DFT results

Task: estimate the HSE06 result for Ir4Ca4SO13 (space group P1) (middle pair) (remark: doubtful: the cells may differ in a second way, such as a distortion that only some of them made, so their differences needn't come from the stated change).
Answer: density of states N(E) averaged over approximately EF ± 0.4 eV 0.287 states/eV per atom